Calculations on Tl in Cu at 800 °C and −0.5 GPa with PBEsol (remark: positive pressure is hydrostatic tension) yield an exchange barrier Eex of 0.296 eV, a relaxation volume of the solute of 11.5 Å^3 and an attempt frequency Γ0 of 2.31 THz. Calculations on ZrWTc2 (Fm-3m) with r2SCAN+rVV10 yield a V/N of 16.0 Å^3/atom. With PBE, we obtain for Mo6 Y1 Zr2 (P-3m1, no. 164) a V/N of 18.8 Å^3/atom. Calculations on the (10-10) surface of wurtzite InN (P63mc) with r2SCAN+rVV10 yield a surface energy σ of 1.64 J m⁻². With r2SCAN+rVV10, we obtain for N5 Sr1 Th4 (P4/nmm, no. 129) a V/N of 17.5 Å^3/atom. Calculations on M-fergusonite SmTaO4 with r2SCAN yield a V/N of 12.9 Å^3/atom. Calculations on C1 N7 Ti5 (Pmmm, no. 47) with r2SCAN yield a ΔHf of -1.32 eV/atom. Calculations on As4 Cs1 F1 O6 (P6/mmm, no. 191) with vdW-DF3-opt2 yield a magnetization M of 0.00 μ_B/atom.